DFT results

r2SCAN predicts that polar o-Hf₀.₇₅Zr₀.₂₅O₂ with 12.5% of the cations replaced by Ga and 3.12% of the O sites left vacant as compensation (unstressed, one Hf₂₁Zr₇Ga₄O₆₂ SQS, uniform polarization inversion, SA-type oxygen displacement across the cation planes, Pbcm structure on the path) (remark: the same calculation in r2SCAN+rVV10 missed its lab check; includes an atom's hop to another site; real films switch at far lower fields) has an ideal coercive field from the steepest point of the switching energy profile, forward of 18.7 MV/cm and an ideal coercive field from the steepest point of the switching energy profile, backward of 14.8 MV/cm.

r2SCAN predicts that polar o-HfO₂ with 6.25% of the cations replaced by In and 1.56% of the O sites left vacant as compensation ((001) epitaxial film, biaxial strain of 0%, alloy modelled by one Hf₃₀In₂O₆₃ SQS, spatially uniform switching by oxygen transit through the metal planes, via Pbcm) (remark: the same calculation in r2SCAN+rVV10 missed its lab check; real films switch at far lower fields) has an ideal coercive field from the steepest point of the switching energy profile, forward of 21.3 MV/cm and an ideal coercive field from the steepest point of the switching energy profile, backward of 19.0 MV/cm.

LDA gives germanium-doped Hf₀.₇₅Zr₀.₂₅O₂ in the polar Pca2_1 phase, Ge on 3.12% of cation sites (at zero stress, one Hf₂₃Zr₈GeO₆₄ SQS realization, spatially uniform switching, roles of polar and spacer layers exchanged) (remark: the same calculation in r2SCAN+rVV10 missed its lab check; another path to the same state is lower; real films switch at far lower fields) an ideal coercive field from the steepest point of the switching energy profile, forward of 19.0 MV/cm and an ideal coercive field from the steepest point of the switching energy profile, backward of 19.1 MV/cm.

r2SCAN+rVV10 predicts that polar o-HfO₂ with 6.25% of the cations replaced by Nd and 1.56% of the O sites left vacant as compensation ((111) epitaxial film, biaxial strain of 0%, alloy modelled by one Hf₃₀Nd₂O₆₃ SQS, spatially uniform switching by oxygen transit through the metal planes, via Pbcm) (remark: this method missed its lab check; real films switch at far lower fields) has an ideal coercive field from the steepest point of the switching energy profile, forward of 18.7 MV/cm and an ideal coercive field from the steepest point of the switching energy profile, backward of 17.7 MV/cm.

PBEsol gives wurtzite-type AlN with calcium substituted on 8.33% and tin on 8.33% of the cation sites (fully relaxed, one Al₄₀Ca₄Sn₄N₄₈ SQS, uniform switching through the layered hexagonal (P6_3/mmc) structure) (remark: the same calculation in r2SCAN+rVV10 missed its lab check; real films switch at far lower fields) an ideal coercive field from the steepest point of the switching energy profile, forward of 25.0 MV/cm and an ideal coercive field from the steepest point of the switching energy profile, backward of 24.0 MV/cm.

r2SCAN+rVV10 gives Mg-doped, O-deficient Pca2_1 HfO₂ with Mg on 3.12% of cation sites and O vacancies on 1.56% (charge-compensating) plus 1.56% (uncompensated) of the O sites (zero pressure, single Hf₃₁MgO₆₂ SQS realization, uniform (no nucleation or domain walls) switching through the tetragonal phase) (remark: this method missed its lab check; real films switch at far lower fields) an ideal coercive field from the steepest point of the switching energy profile, forward of 17.1 MV/cm and an ideal coercive field from the steepest point of the switching energy profile, backward of 14.5 MV/cm.

PBEsol predicts that polar orthorhombic (Pca21) Hf0.5Zr0.5O2 with Y on 6.25% of the cation sites and Ta on 6.25% of the cation sites ((001) film at 0% biaxial strain, one quasi-random Hf14Zr14Y2Ta2O64 cell, uniform polarization reversal with the polar and spacer layers swapping roles) (remark: the same calculation in r2SCAN+rVV10 missed its lab check; real films switch at far lower fields) has an ideal coercive field from the steepest point of the switching energy profile, forward of 12.1 MV/cm and an ideal coercive field from the steepest point of the switching energy profile, backward of 11.5 MV/cm.

PBEsol predicts that polar Pca2₁ ZrO₂ with cation-site fractions of 6.25% La and 6.25% Ta (biaxially strained (-2%) (001) film, single Zr₂₈La₂Ta₂O₆₄ SQS, coherent polarization reversal by exchange of the polar and nonpolar spacer layers) (remark: the same calculation in r2SCAN+rVV10 missed its lab check; real films switch at far lower fields) has an ideal coercive field from the steepest point of the switching energy profile, forward of 7.8 MV/cm and an ideal coercive field from the steepest point of the switching energy profile, backward of 8.6 MV/cm.

r2SCAN+rVV10 gives wurtzite BeO doped with 41.7% Zn on the cation sites (fully relaxed, one Be₂₈Zn₂₀O₄₈ SQS, uniform switching through the layered hexagonal (P6_3/mmc) structure) (remark: this method missed its lab check; real films switch at far lower fields) an ideal coercive field from the steepest point of the switching energy profile, forward of 36.1 MV/cm and an ideal coercive field from the steepest point of the switching energy profile, backward of 35.3 MV/cm.

PBEsol gives hexagonal wurtzite AlN with a cation-site Si fraction of 4.17% and an anion-site C fraction of 4.17% (fully relaxed, one Al₄₆Si₂C₂N₄₆ SQS, uniform switching through the layered hexagonal (P6_3/mmc) structure) (remark: the same calculation in r2SCAN+rVV10 missed its lab check; real films switch at far lower fields) an ideal coercive field from the steepest point of the switching energy profile, forward of 27.8 MV/cm and an ideal coercive field from the steepest point of the switching energy profile, backward of 28.1 MV/cm.

PBEsol predicts that polar o-Hf₀.₅Zr₀.₅O₂ with 3.12% of the cations replaced by Sr and 1.56% of the O sites left vacant as compensation (biaxially strained (+1%) (001) film, single Zr₁₆Hf₁₅SrO₆₃ SQS, coherent polarization reversal by exchange of the polar and nonpolar spacer layers) (remark: the same calculation in r2SCAN+rVV10 missed its lab check; real films switch at far lower fields) has an ideal coercive field from the steepest point of the switching energy profile, forward of 23.0 MV/cm and an ideal coercive field from the steepest point of the switching energy profile, backward of 12.4 MV/cm.

LDA gives cation–anion codoped Pca2₁ Hf₀.₅Zr₀.₅O₂ (Y on 3.12% of cation sites, H on 1.56% of anion sites) (zero pressure, single Zr₁₆Hf₁₅YO₆₃H SQS realization, uniform (no nucleation or domain walls) switching through the tetragonal phase) (remark: the same calculation in r2SCAN+rVV10 missed its lab check; real films switch at far lower fields) an ideal coercive field from the steepest point of the switching energy profile, forward of 12.1 MV/cm and an ideal coercive field from the steepest point of the switching energy profile, backward of 12.5 MV/cm.